Computed values

PBEsol predicts that SnZrO4 [Cmmm, #65] has a hole effective mass (harmonic mean over directions) of 1.685 m_e. In experiments on unstrained Cu2S (α, orthorhombic), the hole mass is 1.8 m_e. PBEsol predicts that tetragonal chalcocite (dicopper sulfide) (-1% uniaxial strain along [110]) (remark: doubtful) has a hole effective mass (harmonic mean over directions) of 0.944 m_e. PBEsol predicts that Al2Ga2SiO8 [C2/m] (+1.6% uniaxial strain along [100], other dimensions held) has a hole effective mass (harmonic mean over directions) of 3.106 m_e, an E(ε) − E(0) of 1.574 meV/atom and a uniaxial stress (+ tensile, − compressive) of 3.637 GPa. GFN1-xTB (tight binding) gives Mo2W2SeS7 [Cm, #8] a hole effective mass (harmonic mean over directions) of 0.769 m_e, a VRH shear modulus G of 31.12 GPa, a Hill Young's modulus EH of 79.20 GPa and a Poisson's ratio (Voigt–Reuss–Hill average) of 0.272. SCAN gives Ti2HfBa3O9 [Pmm2, #25] (remark: doubtful) a hole effective mass (harmonic mean over directions) of 1.310 m_e. r2SCAN predicts that Zn4HgSe4Te [Imm2, #44] has a hole effective mass (harmonic mean over directions) of 0.213 m_e. PBEsol predicts that alpha-trigermanium tetranitride (+2% biaxial strain in the (0001) plane, other dimensions held) (remark: doubtful) has a hole effective mass (harmonic mean over directions) of 1.333 m_e. r²SCAN+rVV10 predicts that HfAl2MgO6 [R32, #155] has a hole effective mass (harmonic mean over directions) of 0.841 m_e. r2SCAN predicts that lead zirconate titanate 50/50 [I4/m, #87] has a hole effective mass (harmonic mean over directions) of 0.677 m_e. PBE gives Zn2Mg3O5 [R-3m, #166] a hole effective mass (harmonic mean over directions) of 1.191 m_e, a VRH shear modulus G of 85.59 GPa, a Hill Young's modulus EH of 216.9 GPa, a second-order elastic constant C11 of 291.2 GPa and a second-order elastic constant C12 of 92.83 GPa. r2SCAN gives YTaO4 [P-4m2] a hole effective mass (harmonic mean over directions) of 1.385 m_e. PBE predicts that a 2D sheet of Hf3S4Se2 (+0.5% uniaxial strain in its plane, at right angles to a shortest lattice vector) has a hole effective mass (harmonic mean over directions) of 0.221 m_e, an E(ε) − E(0) of 0.191 meV/atom and a uniaxial stress as force per unit width (positive for tension) of 0.366 N/m. LDA predicts that Nb2LiNaO6 [R3, #146] (+3% uniaxial strain along [0001]) has a hole effective mass (harmonic mean over directions) of 2.761 m_e. PBEsol predicts that wurtzite MgS [P63mc] has a hole effective mass (harmonic mean over directions) of 0.678 m_e. PBEsol gives Al2SnO5 [Cmcm] (-0.8% biaxial strain in the (001) plane) (remark: doubtful) a hole effective mass (harmonic mean over directions) of 2.246 m_e. r²SCAN+D3(BJ) gives Sn2SSe3 [P-3m1, #164] (+0.5% biaxial strain in the (0001) plane) a hole effective mass (harmonic mean over directions) of 0.662 m_e, an E(ε) − E(0) of 0.527 meV/atom and a direction-averaged in-plane stress σip (positive for tension) of 0.682 GPa.